Calculated properties

According to r2SCAN on HSE06 geometries, the F_N–F_N complex in alpha-gallium nitride (charge +1, spin 1/2, about C1 symmetry, nucleus: Ga with 4 N at 1.94 to 1.95 Å, 3.2 Å from the atom with the most spin) (remark: this charge is never the stable one; the isotropic part lacks core polarization; in a test radical the isotropic part was over 25% off the all-electron value) has an isotropic ⁶⁹Ga hyperfine coupling a of 69.6 MHz and an axial ⁶⁹Ga hyperfine coupling b (A∥ = a + 2b) of 4.73 MHz. According to hybrid DFT (HSE06), the Zn_Ga–V_O complex in beta-gallium oxide [C2/m] (charge 0, spin 1/2, on the O site with 3 Ga at a mean 1.91 Å and the Ga site with 6 O at a mean 2.00 Å, about C1 symmetry, nucleus: Ga with 3 O at 1.84 to 1.88 Å, with the most spin) (remark: this charge is never the stable one; the isotropic part lacks core polarization) has an isotropic ⁶⁹Ga hyperfine coupling a of 2462 MHz and an axial ⁶⁹Ga hyperfine coupling b (A∥ = a + 2b) of 78.1 MHz.